Simulation summary

An O atom (bonded to 1 In, 1 Ga and 1 Zn; 3.16 Å from the defect) at an O vacancy (charge 0; the missing O was bonded to 2 In and 2 Zn; nearest metals In at 1.7 Å, Zn at 2.1 Å, In at 2.2 Å, Zn at 2.6 Å and Ga at 3.2 Å) in amorphous In-Ga-Zn oxide (In:Ga:Zn = 3:1:1) was studied in HSE06 on r²SCAN geometries (remark: such values missed their lab check; a learned potential made the glass), where its ¹⁷O NMR quadrupolar coupling parameter C_Q equals 4.83 MHz. An O atom (neighbours Zn at 1.88 Å (which has 4 O), Zn at 1.94 Å (4 O), Zn at 2.00 Å (4 O); 1.52 Å from the defect) at an O vacancy holding one H (charge -1; as H on metal; the missing O was bonded to 1 Ga and 2 Zn; nearest metals Zn at 1.6 Å, Zn at 1.9 Å, Ga at 2.0 Å, Zn at 2.9 Å and Ga at 3.3 Å) in a-In–Ga–Zn–O with cation ratio In:Ga:Zn = 1:1:2 was studied in LAK on r²SCAN geometries (remark: such values missed their lab check; a learned potential made the glass; it may ionize in a larger cell; metals trap two of the electrons, and in HSE06 such forms are almost never as stable as charge +1), where its ¹⁷O NMR quadrupolar coupling parameter C_Q equals 4.89 MHz and its quadrupolar asymmetry equals 0.40. An O atom (bonded to 1 In, 1 Ga and 1 Zn; 3.29 Å from the defect) at an O vacancy holding two H (charge +2; as one H on metal and a hydroxyl; the missing O was bonded to 1 In, 1 Ga and 2 Zn; nearest metals Ga at 1.7 Å, Zn at 2.1 Å, Zn at 2.3 Å, In at 2.8 Å and Ga at 3.5 Å) in a-In–Ga–Zn–O with cation ratio In:Ga:Zn = 1:3:2 was studied in LAK on r²SCAN geometries (remark: such values missed their lab check; a learned potential made the glass), where its ¹⁷O NMR quadrupolar coupling parameter C_Q equals 4.75 MHz. Within r²SCAN with semicore states, an O atom (bonded to 2 In, 1 Ga and 1 Zn at 1.83 to 2.40 Å) in InGaZnO4 (amorphous, quench rate = 270 K/ps) (defect-free quenched configuration #6) (remark: such values missed their lab check; a learned potential made the glass) is found to have a ¹⁷O NMR quadrupolar coupling parameter C_Q of 2.47 MHz. An O atom (bonded to 1 Ga and 3 Zn; 3.88 Å from the defect) at interstitial H (charge +1; as a hydroxyl; nearest metals Zn at 2.3 Å, Ga at 2.5 Å, Zn at 2.5 Å, In at 2.6 Å and Zn at 2.9 Å) in a-In–Ga–Zn–O with cation ratio In:Ga:Zn = 1:1:4 was studied in DFT (r2SCAN) (remark: such values missed their lab check; a learned potential made the glass; includes a lasting rearrangement of the glass), where its ¹⁷O NMR quadrupolar coupling parameter C_Q equals -3.02 MHz and its quadrupolar asymmetry equals 0.64. Within HSE06 on r²SCAN geometries, an O atom (bonded to 3 Ga; 3.65 Å from the defect) at interstitial H (charge -1; as a hydroxyl; nearest metals Ga at 2.4 Å, Zn at 2.6 Å, In at 2.8 Å, In at 2.9 Å and Ga at 3.2 Å) in amorphous In-Ga-Zn oxide (In:Ga:Zn = 1:4:1) (remark: such values missed their lab check; a learned potential made the glass; metals trap two of the electrons, and in HSE06 such forms are almost never as stable as charge +1) is found to have a ¹⁷O NMR quadrupolar coupling parameter C_Q of 4.04 MHz. An O atom (bonded to 3 In and 1 Zn at 2.03 to 2.34 Å) in amorphous oxide of In and Zn in the atomic ratio 1:2 (defect-free quenched configuration #1) was studied in r²SCAN with semicore states (remark: such values missed their lab check; a learned potential made the glass), where its ¹⁷O NMR quadrupolar coupling parameter C_Q equals 2.38 MHz. Within HSE06 on r²SCAN geometries, an O atom (bonded to 3 In and 1 Ga; 2.76 Å from the defect) at interstitial H (charge -1; as a hydroxyl; nearest metals In at 2.7 Å, In at 2.7 Å, In at 2.7 Å, Ga at 2.8 Å and In at 3.2 Å) in amorphous oxide of In and Ga in the atomic ratio 3:1 (remark: such values missed their lab check; a learned potential made the glass; metals trap two of the electrons, and in HSE06 such forms are almost never as stable as charge +1; includes a lasting rearrangement of the glass) is found to have a ¹⁷O NMR quadrupolar coupling parameter C_Q of 2.78 MHz. Within LAK on r²SCAN geometries, an O atom (bonded to 3 In; to 3 In and 1 Zn without the defect; 2.42 Å from the defect) at interstitial H (charge +1; as a hydroxyl; nearest metals In at 2.5 Å, In at 2.6 Å, In at 2.9 Å, In at 3.2 Å and Zn at 3.2 Å) in amorphous oxide of In and Zn in the atomic ratio 1:1 (remark: such values missed their lab check; a learned potential made the glass; includes a lasting rearrangement of the glass) is found to have a ¹⁷O NMR quadrupolar coupling parameter C_Q of 4.12 MHz. Within DFT (r2SCAN), an O atom (neighbours In at 2.00 Å (which has 4 O), In at 2.03 Å (5 O), In at 2.19 Å (5 O); 3.04 Å from the defect) at an O vacancy (charge +2; the missing O was bonded to 1 In and 2 Zn; nearest metals In at 2.4 Å, Zn at 2.4 Å, Zn at 2.7 Å, In at 3.6 Å and In at 3.7 Å) in amorphous oxide of In and Zn in the atomic ratio 5:1 (remark: such values missed their lab check; a learned potential made the glass) is found to have a ¹⁷O NMR quadrupolar coupling parameter C_Q of 5.84 MHz and a quadrupolar asymmetry of 0.52. Within DFT (r2SCAN), an O atom (bonded to 3 Ga; 3.07 Å from the defect) at interstitial H (charge +1; as a hydroxyl; nearest metals Ga at 2.5 Å, Ga at 2.6 Å, Ga at 2.6 Å, Ga at 3.2 Å and Ga at 3.3 Å) in amorphous Ga2O3 (remark: such values missed their lab check; a learned potential made the glass) is found to have a ¹⁷O NMR quadrupolar coupling parameter C_Q of 5.12 MHz and a quadrupolar asymmetry of 0.35. An O atom (bonded to 3 Ga at 1.85 to 2.05 Å) in a-In–Ga–Zn–O with cation ratio In:Ga:Zn = 2:2:1 (defect-free quenched configuration #3) was studied in DFT (r2SCAN) (remark: such values missed their lab check; a learned potential made the glass), where its ¹⁷O NMR quadrupolar coupling parameter C_Q equals 5.45 MHz and its quadrupolar asymmetry equals 0.35. Within HSE06 on r²SCAN geometries, an O atom (bonded to 3 In at 2.05 to 2.08 Å) in a-In–Ga–Zn–O with cation ratio In:Ga:Zn = 4:1:1 (defect-free quenched configuration #1) (remark: such values missed their lab check; a learned potential made the glass) is found to have a ¹⁷O NMR quadrupolar coupling parameter C_Q of 6.79 MHz. An O atom (bonded to 2 Ga and 2 Zn; to 1 Ga and 2 Zn without the defect; 3.93 Å from the defect) at interstitial H (charge +1; as a hydroxyl; nearest metals Ga at 2.3 Å, Ga at 2.3 Å, Zn at 2.7 Å, In at 2.8 Å and Zn at 3.0 Å) in a-In–Ga–Zn–O with cation ratio In:Ga:Zn = 2:1:2 was studied in LAK on r²SCAN geometries (remark: such values missed their lab check; a learned potential made the glass), where its ¹⁷O NMR quadrupolar coupling parameter C_Q equals 3.43 MHz. Within LAK on r²SCAN geometries, an O atom (bonded to 1 In and 3 Zn; 3.92 Å from the defect) at interstitial H (charge +1; as a hydroxyl; nearest metals Zn at 2.5 Å, Zn at 2.5 Å, In at 2.7 Å, Ga at 2.9 Å and Zn at 3.0 Å) in amorphous In-Ga-Zn oxide (In:Ga:Zn = 1:3:6) (remark: such values missed their lab check; a learned potential made the glass; the structure isn't a minimum in HSE06) is found to have a ¹⁷O NMR quadrupolar coupling parameter C_Q of 2.47 MHz. An O atom (bonded to 3 Ga at 1.85 to 1.91 Å) in amorphous oxide of Ga and Zn in the atomic ratio 5:1 (defect-free quenched configuration #2) was studied in DFT (r2SCAN) (remark: such values missed their lab check; a learned potential made the glass), where its ¹⁷O NMR quadrupolar coupling parameter C_Q equals 5.96 MHz and its quadrupolar asymmetry equals 0.44. An O atom (bonded to 1 In and 2 Zn; to 1 In and 3 Zn without the defect; 2.56 Å from the defect) at interstitial H (charge -1; as a hydroxyl; nearest metals Zn at 2.2 Å, Zn at 2.4 Å, Zn at 2.4 Å, In at 2.6 Å and Zn at 2.7 Å) in amorphous In-Zn oxide (In:Zn = 1:3) was studied in HSE06 on r²SCAN geometries (remark: such values missed their lab check; a learned potential made the glass; it may ionize in a larger cell; metals trap two of the electrons, and in HSE06 such forms are almost never as stable as charge +1; includes a lasting rearrangement of the glass), where its ¹⁷O NMR quadrupolar coupling parameter C_Q equals 4.37 MHz. An O atom (bonded to 3 Ga; 3.49 Å from the defect) at interstitial H (charge -1; as a hydroxyl; nearest metals Ga at 2.5 Å, In at 2.6 Å, Ga at 2.7 Å, Ga at 3.0 Å and Ga at 3.1 Å) in amorphous oxide of In and Ga in the atomic ratio 1:5 was studied in DFT (r2SCAN) (remark: such values missed their lab check; a learned potential made the glass; metals trap two of the electrons, and in HSE06 such forms are almost never as stable as charge +1), where its ¹⁷O NMR quadrupolar coupling parameter C_Q equals -5.09 MHz and its quadrupolar asymmetry equals 0.76. An O atom (bonded to 1 Ga and 3 Zn at 1.90 to 2.09 Å) in a-In–Ga–Zn–O with cation ratio In:Ga:Zn = 4:2:3 (defect-free quenched configuration #6) was studied in LAK on r²SCAN geometries (remark: such values missed their lab check; a learned potential made the glass; the sign means little, as η is near 1), where its ¹⁷O NMR quadrupolar coupling parameter C_Q equals -2.10 MHz. An O atom (neighbours Ga at 1.80 Å (which has 4 O), Zn at 1.90 Å (3 O), Zn at 1.93 Å (4 O); 2.47 Å from the defect) at interstitial H (charge -1; as H on metal; nearest metals Zn at 1.6 Å, Zn at 1.7 Å, Zn at 2.4 Å, Zn at 2.8 Å and Ga at 3.5 Å) in amorphous Ga-Zn oxide (Ga:Zn = 2:1) was studied in DFT (r2SCAN) (remark: such values missed their lab check; a learned potential made the glass; usually not the lowest form at this charge; includes a lasting rearrangement of the glass), where its ¹⁷O NMR quadrupolar coupling parameter C_Q equals 4.63 MHz and its quadrupolar asymmetry equals 0.54. Within HSE06 on r²SCAN geometries, an O atom (bonded to 2 In and 2 Zn; 3.16 Å from the defect) at an O vacancy (charge +2; the missing O was bonded to 1 In and 3 Zn; nearest metals Zn at 2.0 Å, Zn at 2.0 Å, Zn at 2.3 Å, In at 2.7 Å and In at 3.3 Å) in amorphous oxide of In and Zn in the atomic ratio 2:1 (remark: such values missed their lab check; a learned potential made the glass) is found to have a ¹⁷O NMR quadrupolar coupling parameter C_Q of 0.93 MHz. Within HSE06 on r²SCAN geometries, an O atom (bonded to 2 In and 1 Ga; 3.91 Å from the defect) at interstitial H (charge -1; as a hydroxyl; nearest metals In at 2.6 Å, In at 2.7 Å, In at 2.9 Å, In at 2.9 Å and Ga at 3.2 Å) in a-In–Ga–Zn–O with cation ratio In:Ga:Zn = 3:2:1 (remark: such values missed their lab check; a learned potential made the glass; it may ionize in a larger cell; metals trap two of the electrons, and in HSE06 such forms are almost never as stable as charge +1) is found to have a ¹⁷O NMR quadrupolar coupling parameter C_Q of 5.20 MHz. An O atom (bonded to 4 In; 3.26 Å from the defect) at an O vacancy holding two H (charge +2; as one H on metal and a hydroxyl; the missing O was bonded to 1 In, 1 Ga and 1 Zn; nearest metals Ga at 1.8 Å, Zn at 2.1 Å, In at 2.1 Å, Ga at 3.0 Å and Zn at 3.6 Å) in a-In–Ga–Zn–O with cation ratio In:Ga:Zn = 2:1:1 was studied in HSE06 on r²SCAN geometries (remark: such values missed their lab check; a learned potential made the glass; includes a lasting rearrangement of the glass), where its ¹⁷O NMR quadrupolar coupling parameter C_Q equals -1.40 MHz. An O atom (bonded to 4 Zn at 1.94 to 2.13 Å) in amorphous oxide of Ga and Zn in the atomic ratio 1:2 (defect-free quenched configuration #1) was studied in LAK on r²SCAN geometries (remark: such values missed their lab check; a learned potential made the glass), where its ¹⁷O NMR quadrupolar coupling parameter C_Q equals 3.65 MHz.